| crystal | case | theory | remark | result |
|---|---|---|---|---|
| W (110), bare | reaction [C5H7O2]* + Hf(NMe2)4 → NMe2* + [C5H7O2]Hf(NMe2)3* (Hf(NMe2)4 = tetrakis(dimethylamido)hafnium) at a full inhibitor layer of acetylacetone (enol) (bound by Hacac → C5H7O2* + ½ H2; 2.7 per nm²), 1.48 nm² periodic slab, gas held at 10 Pa | transition-state theory on rev-vdW-DF2//r2SCAN+rVV10 | not checked against measurements; from a constrained structure, not a true saddle; the final products' energy is unknown; with estimated vibrations | log10 of the net rate per site in s⁻¹, ignoring competing reactions (150 °C) -36.9; log10 of the net rate per site in s⁻¹, ignoring competing reactions (250 °C) -31.2; log10 of the net rate per site in s⁻¹, ignoring competing reactions (350 °C) -27.2 |
| hydroxylated monoclinic ZrO2(-111), with 4.5 bridging OH per nm², carrying the product of O-H* + MoO2Cl2 → O-MoO2Cl* + HCl | reaction MoO2Cl* + H2 → (MoO2Cl·H2)* (with its H-H bond parted), 1.33 nm² periodic slab, gas held at 10 Pa | transition-state theory on optB88-vdW//r2SCAN+rVV10 | not checked against measurements; a structure isn't fully relaxed; the precursor's own reaction is doubtful; the product can fall back, so it assumes a further step that takes 1 s; with estimated vibrations | log10 of the net rate per site in s⁻¹, ignoring competing reactions (150 °C) -19.5; log10 of the net rate per site in s⁻¹, ignoring competing reactions (250 °C) -16.2; log10 of the net rate per site in s⁻¹, ignoring competing reactions (350 °C) -15.4; log10 of the net rate per site in s⁻¹, ignoring competing reactions (450 °C) -14.9 |
| non-crystalline Al2O3 with 7.2 surface OH groups per square nanometer | reaction Mo(cht)(CO)3 → Mo(cht)(CO)2* + CO (Mo(cht)(CO)3 = tricarbonyl(cycloheptatriene)molybdenum) at a full inhibitor layer of acetylacetone (enol) (bound by Hacac + OH* → C5H7O2* + H2O; 3.6 per nm²), less one molecule per cell,, 1.11 nm² periodic slab, gas held at 10 Pa | transition-state theory on optB88-vdW//r2SCAN+rVV10 | not checked against measurements; a lower path may exist; an unconfirmed saddle; one patch of a glass that a learned potential made; the slab has a lower form; with estimated vibrations | log10 of the net rate per site in s⁻¹, ignoring competing reactions (150 °C) -25.7; log10 of the net rate per site in s⁻¹, ignoring competing reactions (250 °C) -21.2; log10 of the net rate per site in s⁻¹, ignoring competing reactions (350 °C) -18.1 |
| amorphous Si2N2O with surface coverages of 1.7 nm⁻² for NH2, 3.4 nm⁻² for OH and 3.4 nm⁻² for NH | reaction N-H* + Si2H6 → N-SiH2(SiH3)* + H2, 1.18 nm² periodic slab, gas held at 10 Pa | transition-state theory on HSE06-D3(BJ)//r2SCAN+rVV10 | r2SCAN+rVV10 missed its lab check on sticking probabilities; its edge-sharing tetrahedra may be unusually reactive; one patch of a glass that a learned potential made; the slab has a lower form; with estimated vibrations | log10 of the net rate per site in s⁻¹, ignoring competing reactions (150 °C) -12.5; log10 of the net rate per site in s⁻¹, ignoring competing reactions (250 °C) -10.2; log10 of the net rate per site in s⁻¹, ignoring competing reactions (350 °C) -8.7; log10 of the net rate per site in s⁻¹, ignoring competing reactions (450 °C) -7.5 |
| amorphous Si3N4 with surface densities of 4.3 NH2 and 4.3 NH per nm² | reaction [C4H7O2]* + Hf(NMe2)4 → NMe2* + [C4H7O2]Hf(NMe2)3 (Hf(NMe2)4 = tetrakis(dimethylamido)hafnium) at a full inhibitor layer of butanoic acid (bound by nPrCOOH + NH2* → C4H7O2* + NH3; 4.3 per nm²), less one molecule per cell,, 1.16 nm² periodic slab, gas held at 10 Pa | transition-state theory on ωB97M-V//r2SCAN+rVV10 | not checked against measurements; a higher saddle may lie on the way; its edge-sharing tetrahedra may be unusually reactive; one patch of a glass that a learned potential made; the slab has a lower form; with estimated vibrations | log10 of the net rate per site in s⁻¹, ignoring competing reactions (150 °C) -30.8; log10 of the net rate per site in s⁻¹, ignoring competing reactions (250 °C) -26.2; log10 of the net rate per site in s⁻¹, ignoring competing reactions (350 °C) -23.1 |
| non-crystalline TiO2 with 4.1 surface OH groups per square nanometer | reaction O-H* + Mo(NtBu)2(NMe2)2 → O-Mo(NtBu)(NHtBu)(NMe2)2* (Mo(NtBu)2(NMe2)2 = bis(tert-butylimido)bis(dimethylamido)molybdenum), 1.46 nm² periodic slab, gas held at 10 Pa | transition-state theory on optB88-vdW//r2SCAN+rVV10 | r2SCAN+rVV10 missed its lab check on sticking probabilities; one patch of a glass that a learned potential made; the product can fall back, so it assumes a further step that takes 1 s | log10 of the net rate per site in s⁻¹, ignoring competing reactions (150 °C) 4.2; log10 of the net rate per site in s⁻¹, ignoring competing reactions (250 °C) 2.3; log10 of the net rate per site in s⁻¹, ignoring competing reactions (350 °C) -1.1; log10 of the net rate per site in s⁻¹, ignoring competing reactions (450 °C) -3.6 |
| bare Mo(110) | reaction [C6H5N]H* + ZnEt2 → [C6H5N]ZnEt* + C2H6 (ZnEt2 = diethylzinc) at a full inhibitor layer of aniline (bound by aniline → C6H6N* + ½ H2; 2.6 per nm²), 1.54 nm² cell, gas at 10 Pa | transition-state theory on rev-vdW-DF2//r2SCAN+rVV10 | not checked against measurements; its electronic state is in doubt; with estimated vibrations | log10 of the net rate per site in s⁻¹, ignoring competing reactions (150 °C) -10.7; log10 of the net rate per site in s⁻¹, ignoring competing reactions (250 °C) -8.6; log10 of the net rate per site in s⁻¹, ignoring competing reactions (350 °C) -7.2 |
| bare TiN(100) | reaction Ru(PhEt)(Et-chd) → Ru(PhEt)* + Et-chd* (Ru(PhEt)(Et-chd) = (1-ethyl-1,4-cyclohexadiene)(ethylbenzene)ruthenium) at a full inhibitor layer of acetic acid (bound by AcOH → C2H3O2* + ½ H2; 5.6 per nm²), 1.78 nm² cell, gas at 10 Pa | transition-state theory on r2SCAN+rVV10 | not checked against measurements; a structure isn't fully relaxed; from a constrained structure, not a true saddle; its electronic state is in doubt; the final products' energy is unknown; with estimated vibrations | log10 of the net rate per site in s⁻¹, ignoring competing reactions (150 °C) -53.2; log10 of the net rate per site in s⁻¹, ignoring competing reactions (250 °C) -43.3; log10 of the net rate per site in s⁻¹, ignoring competing reactions (350 °C) -36.5 |
| non-crystalline HfO2 with 6.7 surface OH groups per square nanometer | reaction O-H* + InMe3 → O-InMe2* + CH4 (InMe3 = trimethylindium), 1.19 nm² periodic slab, gas held at 10 Pa | transition-state theory on rev-vdW-DF2//r2SCAN+rVV10 | this method missed its lab check on sticking probabilities; one patch of a glass that a learned potential made | log10 of the net rate per site in s⁻¹, ignoring competing reactions (150 °C) 4.3; log10 of the net rate per site in s⁻¹, ignoring competing reactions (250 °C) 3.8; log10 of the net rate per site in s⁻¹, ignoring competing reactions (350 °C) 3.0; log10 of the net rate per site in s⁻¹, ignoring competing reactions (450 °C) 2.4 |
| non-crystalline Ta2O5 with 4.7 surface OH groups per square nanometer | reaction Ru(tmm)(CO)3 → Ru(tmm)(CO)2* + CO (Ru(tmm)(CO)3 = tricarbonyl(trimethylenemethane)ruthenium) at a full inhibitor layer of acetic acid (bound by AcOH + OH* → C2H3O2* + H2O; 3.9 per nm²), 1.27 nm² periodic slab, gas held at 10 Pa | transition-state theory on r2SCAN+rVV10 | not checked against measurements; an unconfirmed saddle; one patch of a glass that a learned potential made; the reference layer relaxed to a lower form; the separated products may be too high; the slab has a lower form; with estimated vibrations | log10 of the net rate per site in s⁻¹, ignoring competing reactions (150 °C) -12.2; log10 of the net rate per site in s⁻¹, ignoring competing reactions (250 °C) -9.9; log10 of the net rate per site in s⁻¹, ignoring competing reactions (350 °C) -8.4 |
| OH-covered Cu2O(100) (5.6 bridging OH per nm²), a model for native Cu oxide | reaction O-H* + Ru(EtCp)(dmpd) → O-Ru(dmpd)* + EtCpH (Ru(EtCp)(dmpd) = (2,4-dimethylpentadienyl)(ethylcyclopentadienyl)ruthenium), 1.43 nm² periodic slab, gas held at 10 Pa | transition-state theory on optB88-vdW//r2SCAN+rVV10 | r2SCAN+rVV10 missed its lab check on sticking probabilities; a higher saddle may lie on the way; an upper limit; crowded by its periodic images; with estimated vibrations | log10 of the net rate per site in s⁻¹, ignoring competing reactions (150 °C) -10.7; log10 of the net rate per site in s⁻¹, ignoring competing reactions (250 °C) -8.7; log10 of the net rate per site in s⁻¹, ignoring competing reactions (350 °C) -7.5; log10 of the net rate per site in s⁻¹, ignoring competing reactions (450 °C) -6.6 |
| bare Ru(0001) | reaction HfCp(NMe2)3 → Hf(C5H5)(NMe2)2* + NMe2* (HfCp(NMe2)3 = (cyclopentadienyl)tris(dimethylamido)hafnium) at a full inhibitor layer of isopropanol (bound by iPrOH → C3H7O* + ½ H2; 3.8 per nm²), 1.57 nm² cell, gas at 10 Pa | transition-state theory on rev-vdW-DF2//r2SCAN+rVV10 | not checked against measurements; from a constrained structure, not a true saddle; the final products' energy is unknown; the inhibitors move aside, over an unknown barrier; with estimated vibrations | log10 of the net rate per site in s⁻¹, ignoring competing reactions (150 °C) -32.5; log10 of the net rate per site in s⁻¹, ignoring competing reactions (250 °C) -27.6; log10 of the net rate per site in s⁻¹, ignoring competing reactions (350 °C) -24.3 |